DFT results

With hybrid DFT (HSE06), we obtain for a C substitutional on O paired with an Al substitutional on Zr in monoclinic zirconium oxide (charge +2, spin 1/2, on the O site with 3 Zr at a mean 2.09 Å, about C1 symmetry, nucleus: O with 1 C at 1.34 Å and 2 Zr at 2.10 to 2.36 Å, 1.34 Å from the atom with the most spin) a principal ¹⁷O hyperfine value (smallest in size) of 7.74 MHz, a principal ¹⁷O hyperfine value (middle in size) of 8.88 MHz, a principal ¹⁷O hyperfine value (largest in size) of -47.6 MHz and a core-polarization part of the isotropic ¹⁷O hyperfine coupling of 14.3 MHz.